HSE06 on r2SCAN geometries predicts that a Zn atom (bonded to 4 O at 1.90 to 2.12 Å) in gallium zinc oxide (amorphous, 2 Ga per 1 Zn) (quenched structure 3, no defects) (remark: such values missed their lab check; a learned potential made the glass) has a nuclear quadrupole coupling constant C_Q of ⁶⁷Zn of 30.3 MHz.